Calculated properties

* strontium indate in #227: HSE06, of the electrons alone, at long wavelengths refractive index 1.887, Δn 0.000
* CsLuF₄ in #63: r²SCAN, of the electrons alone, at long wavelengths refractive index 1.447, Δn 0.013
* LiYS₂ in #166: r²SCAN, of the electrons alone, at long wavelengths refractive index 2.301, Δn 0.193
* lead chloride in #225: r²SCAN, of the electrons alone, at long wavelengths refractive index 2.062, Δn 0.000 [experiment: PbCl2 (cotunnite, Pnma): refractive index 2.199 (at 589 nm)]